First-principles data

MFM capacitor at 0 V (ferroelectric: Pca21 Hf0.5Zr0.5O2 (001), both electrodes: Si-terminated CoSi2 (001)), 8 cation planes thick, ordered alloy, fluorite-type CoSi2 strained to fit the film, abrupt single-domain model, polarization counted from cubic fluorite, with 1/2 H added for each outermost cation at its top interface, polarized away from the top interface by TASK on r2SCAN+rVV10 geometries (remark: the same calculation in HSE06 missed its lab check; the electrode is strained by up to 5.1%) -> electron barrier (interface that the polarization points away from) 1.76 eV, electron barrier (interface that the polarization points toward) 1.90 eV, hole barrier (interface that the polarization points away from) 3.55 eV, hole barrier (interface that the polarization points toward) 3.41 eV
zinc(II) oxide, point defect Cr_Zn, q = +2, S = 2/2, without phonon–carrier scattering, n_def = 1×10²⁰ cm⁻³ by r2SCAN + T-matrix and Boltzmann transport (remark: this method missed its lab check on dopants that give free carriers; the defect's scattering is probably a little low; leaves out scattering by the defect's spin or reorientation; the longest shear waves are probably too slow) -> mean phonon-defect scattering rate from the force-constant change alone (0.5 THz) 0.024 ns⁻¹, mean phonon-defect scattering rate from the force-constant change alone (1 THz) 0.29 ns⁻¹
Ba-doped, O-deficient tetragonal HfO2 (P42/nmc) with Ba on 6.25% of cation sites and compensating vacancies on 3.12% of O sites, polar-phase (111) in-plane lattice, ε_∥ = 0%, this phase in its lowest-energy epitaxial orientation, single quasirandom Hf30Ba2O62 supercell by r2SCAN+rVV10 (remark: the tetragonal cell is distorted, and is tetragonal only on average) -> density 10.128 g/cm³, effective polar phonon frequency 251 cm-1
tetragonal TiAlN2 (I41/amd), Bi diffusion by exchange with a vacancy, ordered alloy, substitutional on the N site, paired with a N vacancy by r2SCAN meta-GGA (remark: not checked against measurements; activation energies built on it missed their lab check) -> migration barrier (within the (001) plane) 3.69 eV, upper bound on the migration barrier (in all three dimensions) 3.76 eV, top of the highest hop in which the guest moves (above the lowest guest-vacancy pair) 2.83 eV
(0001) face of beta-Si3N4 bearing 6.0 NH2 and 6.0 NH species per square nanometre, surface N atom (bonded to H and Si, and to Si of the adsorbate; donating an H bond to N; level with the adsorbate-free surface's top heavy atom) beside the adsorbed product of the step N-SiCl3* + N2H4 → N-SiCl2(NHNH2)* + HCl (earlier: SiCl4 binds at N-H and loses Cl as HCl), 0.67 nm⁻² coverage by PBEsol ΔSCF on r2SCAN+rVV10 geometries (remark: its lab check passed, but had no case like this; the product may have lower forms) -> core-level N 1s binding energy (from the vacuum level of the adsorbate-free surface, calibrated to one measured line) 401.68 eV, core-level N 1s binding-energy shift (relative to the substrate's own line) 1.13 eV
hafnium zirconate (Pc), point defect Zn_Hf, polar orthorhombic phase, Hf and Zr in alternate (001) planes, charge -1, spin 1/2, about C1 symmetry, nucleus: O with 2 Hf at 2.02 to 2.22 Å and 1 Zr at 2.17 Å, 2.59 Å from the atom with the most spin by r2SCAN on HSE06 geometries (remark: this charge is never the stable one) -> quadrupole coupling eQVzz/h of ¹⁷O 1.76 MHz, net spin on the atom (in its Voronoi cell) 0.095 electrons
H_i in a-In-Ga-Zn-O (In:Ga:Zn = 2:3:1), mean over 4 sites with 3 In around the hydroxyl's O by HSE06 hybrid DFT (remark: a learned potential made the glass; not checked against measurements) -> lowest single-hop barrier (charge +1, the proton moves to another O) 0.68 eV
cubic zirconium monocarbide (Fm-3m), Sb diffusion by exchange with a vacancy, at a Zr lattice site with a paired Zr vacancy, rich limits bounded by the pure elements or by spontaneously forming vacancies, no competing compounds included by RPBE on r2SCAN geometries (remark: the same calculation in r2SCAN missed its lab check; a lower path may be missing; diffusion in real samples may be far faster) -> activation energy of diffusion with equilibrium vacancies (Zr-rich) 8.91 eV, activation energy of diffusion with equilibrium vacancies (C-rich) 8.03 eV
3R-molybdenum(IV) sulfide (R3m), point defect Sr_Mo by DD-RSH-CAM -> distance from the Sr atom to its nearest neighbour, S (charge 0) 2.69 Å, displacement of the Sr atom from the lattice site (charge 0) 0.13 Å, distance from the Sr atom to its nearest neighbour, S (charge -1) 2.70 Å, displacement of the Sr atom from the lattice site (charge -1) 0.06 Å, distance from the Sr atom to its nearest neighbour, S (charge -2) 2.68 Å, displacement of the Sr atom from the lattice site (charge -2) 0.03 Å
rhodium interstitial in amorphous ZrO2, in charge state +3, E_F = (E_VBM + E_CBM)/2, averaged over the most favourable site per cell by r2SCAN meta-GGA (remark: not checked against measurements; a learned potential made the glass) -> solution energy (against bulk Rh) 1.79 eV, solution energy (against a free Rh atom) -3.62 eV
SiBr2N(CH3)2* → N(CH3)2* + SiBr2* on the Si-terminated HfSi(210) surface (b < c < a) by optB88-vdW//rev-vdW-DF2 (remark: not checked against measurements; a bond is so stretched that an adsorbate may be little more than its pieces) -> reaction energy (each species adsorbed separately) -0.08 eV
Si at the Σ9 (111)/(-1-15)[1-10] asymmetric tilt grain boundary in fcc Cu, one solute atom per 1.00 nm² by r2SCAN meta-GGA (remark: only its sign was checked against measurements) -> Rice-Wang change in the work of separation per solute atom (negative if embrittling) (solute left where the cleavage finds it) -0.15 eV, change in the work of separation per area (solute left where the cleavage finds it) -0.02 J/m²
OH-terminated m-HfO2(001) (7.6 bridging OH nm⁻²), Xe atom (no bond to the surface) of reacted XeF2 (split into Xe (with no bond to the surface) and 2 × F (on Hf)), 0.95 nm⁻² coverage by r2SCAN+rVV10 (remark: other products may be lower) -> height above the adsorbate-free surface's top heavy atom 2.6 Å
H_i in a-In-Si-Zn-O (In:Si:Zn = 3:1:2), 145-atom supercell, sample 4, E_F at the CBM, referenced to ½H2 by HISS (remark: a learned potential made the glass; not checked against measurements) -> formation energy at the most stable site (charge +1) -0.62 eV, formation energy at the most stable site (charge -1, counting only the hydride at -1) 0.06 eV
a-GaZnO (Ga:Zn = 2:1), O atom (bonded to 2 Ga and 1 Zn; 3.06 Å from the defect) at interstitial H (charge -1; as a hydroxyl; nearest metals Ga at 2.5 Å, Zn at 2.6 Å, Ga at 2.7 Å, Zn at 2.7 Å and Zn at 2.9 Å) by HSE06 on r2SCAN geometries (remark: such values missed their lab check; a learned potential made the glass; metals trap two of the electrons; includes a lasting rearrangement of the glass) -> quadrupole coupling C_Q of ¹⁷O 5.07 MHz
cubic molybdenum (Im-3m), Bi dissolved by PBEsol on r2SCAN geometries (remark: the same calculation in r2SCAN missed its lab check on differences between solutes) -> equilibrium activation energy of diffusion by vacancies, from its most stable site 3.88 eV
C2H6 on a fluorinated bixbyite In2O3(111) slab with 3.4 F in bridging sites per nm², molecular adsorption, coverage 0.56 nm⁻² by HSE06-D3//r2SCAN+rVV10 (remark: not checked against measurements) -> adsorption energy (negative if bound) -0.45 eV
polar o-phase HfO2 (Pca2_1) doped with La on 6.25% of cation sites, with 1.56% of the O sites vacant for charge compensation and a further 3.12% vacant uncompensated, stress-free, Hf30La2O61 SQS supercell, one configuration by HSE06 on r2SCAN+rVV10 geometries (remark: not checked against measurements) -> computed band gap (counting any defect levels) 1.18 eV
clean GaN(10-10), ordered monolayer of the thiol C11H24OS (R-SH → RS* + H*, R = 11-hydroxyundecyl, H* on a surface anion), 1-molecule cell, 3.04 molecules/nm² by r2SCAN+rVV10 on rev-vdW-DF2 geometries (remark: this kind of calculation missed its lab check; such changes were mostly too negative) -> change in work function on coating (the step in the vacuum level, with no band bending) -0.50 eV
4H-carborundum, (P_Si + Mg_Si) complex, 4H polytype, charge 0, spin 1/2, on the quasi-cubic site of Si and the quasi-cubic site of Si, about C1 symmetry, nucleus: P with 4 C at 1.74 to 1.84 Å, part of the defect, 3.79 Å from the atom with the most spin by HSE06 hybrid DFT -> net spin on the atom (in its Voronoi cell) 0.000 electrons
a-GaZnO (Ga:Zn = 1:5), O atom (bonded to 4 Zn; 2.89 Å from the defect) at an O vacancy holding one H (charge -1; as H on metal; the missing O was bonded to 4 Zn; nearest metals Zn at 1.9 Å, Zn at 2.0 Å, Zn at 2.1 Å, Zn at 2.2 Å and Zn at 3.4 Å) by r2SCAN meta-GGA (remark: such values missed their lab check; a learned potential made the glass; it may ionize in a larger cell; metals trap two of the electrons, and in HSE06 such forms are almost never as stable as charge +1) -> quadrupole coupling C_Q of ¹⁷O 0.67 MHz, field-gradient asymmetry η 0.26
clean amorphous InGaZnO4 surface after O-to-S exchange at 12.0 sites per nm², reaction O(surface) + H2S(g) → S(surface) + H2O(g), surface area of 1.16 nm² per cell by rev-vdW-DF2//r2SCAN+rVV10 (remark: not checked against measurements; a rebuilt layer, which a real surface needn't reach; one patch of a glass that a learned potential made; the slab may be too thin) -> mean reaction energy (from 7.7 per nm² up to this coverage) -0.52 eV
β-gallia (C2/m), point defect Pb_Ga, octahedral Ga site, +1 charge state, free-carrier scattering neglected, defect concentration 1×10²⁰ cm⁻³, directionally averaged by PBEsol (partly with r2SCAN force constants) + T-matrix and Boltzmann transport (remark: the same calculation in r2SCAN missed its lab check on dopants that give free carriers) -> lattice thermal conductivity at 300 K (with only the defect's mass change) 13.8 W/(m K)
CH2CCHCCH adsorbed on Al/Cu-terminated η2-CuAl(001) (axes b < c < a) by detailed balance with unit sticking on rev-vdW-DF2 (remark: this method missed its lab check on binding energies) -> log10 of the desorption rate constant in s⁻¹ (200 °C) -12.5, log10 of the desorption rate constant in s⁻¹ (300 °C) -6.9, log10 of the desorption rate constant in s⁻¹ (400 °C) -2.9
one chlorine atom on suspended defect-free graphene, position: landing site by RPBE-D3(0) on r2SCAN+rVV10 geometries (remark: the spin state depends on the k-mesh) -> net spin moment 0.67 μB
the reaction SiH3N(CH3)2* → SiH2N(CH3)2* + H* on Si-terminated C54-TiSi2(111) precovered with 8.8 Br per nm², 1.36 nm² cell by RPBE//rev-vdW-DF2 (remark: the layer has a lower arrangement that the search missed; the surface itself rearranges; the search may have missed a lower arrangement of the layer; may include a further rebuilding of the surface; the layer is metastable; it binds differently on the clean surface) -> energy of the transition state less that on the clean surface, both relative to the gas 2.01 eV
interstitial O near the interface of Al2O3 on Al0.25Ga0.75N(0001), 5.9 Å into the Al0.25Ga0.75N from interface 1, the Ga face, (0001), of Al0.25Ga0.75N against Al2O3, bonded to 1 Al + 3 Ga at charge +2, bonded to 1 Al + 2 Ga at charge -2, Fermi level at the VBM of Al0.25Ga0.75N, against O2 molecules by HISS (remark: one site in one model; not checked against measurements) -> formation energy (charge 0) 1.19 eV, formation energy (charge -1) 5.21 eV
ZrSiO4 (I41/amd), P on Si's site, charge -2, spin 1/2, about C1 symmetry, nucleus: O with 1 P at 1.83 Å and 2 Zr at 2.04 to 2.09 Å, 1.83 Å from the atom with the most spin by PBEsol on HSE06 geometries (remark: this charge is never the stable one; the sign means little, as η is near 1) -> quadrupole coupling eQVzz/h of ¹⁷O -2.82 MHz
added yttrium atom in sp²-hybridized amorphous BN, in charge state +3, E_F = (E_VBM + E_CBM)/2, averaged over the most favourable site per cell by DD-PBE0 on r2SCAN geometries (remark: not checked against measurements; the glass is a bond-switching model; the glass settled further in some cells) -> solution energy (against a free Y atom) -5.06 eV
reaction Ru(hfac)2(CO)2(g) + 5 H2(g) + 6 O2(g) → Ru(s) + 6 CO2(g) + 6 CO(g) + 12 HF(g), hfac: hexafluoroacetylacetonate by rev-vdW-DF2 (remark: this method missed its lab check, putting depositions too far uphill) -> electronic reaction energy -23.78 eV, reaction free energy with each gas at 1 bar (200 °C) -32.89 eV, reaction free energy with each gas at 1 bar (300 °C) -34.80 eV, reaction free energy with each gas at 1 bar (400 °C) -36.71 eV
SiO2(101) (α-cristobalite, 4.9 single silanols/nm²), reaction O-SiH2I* + H2O2 → O-SiHI(OH)* + H2O (oxidant's insertion; following O-H* + SiH2I2 → O-SiH2I* + HI; the grafted Si is bonded to one O of the surface), in-plane supercell area of 1.63 nm² by HSE06-D3(BJ)//r2SCAN+rVV10 (remark: not checked against measurements) -> adsorption energy before reaction (negative if bound) -0.68 eV
cubic rhodium monosilicide (P213), B20 structure, tension along [100], transverse stresses relaxed by r2SCAN meta-GGA -> strain energy (at 1% tensile strain) 0.9 meV/atom, strain energy (at 2.5% tensile strain) 5.1 meV/atom, strain energy (at 3.8% tensile strain) 10.9 meV/atom, strain energy (at 4.4% tensile strain) 14.3 meV/atom, strain energy (at 5% tensile strain) 17.9 meV/atom, strain energy (at 5.4% tensile strain) 20.4 meV/atom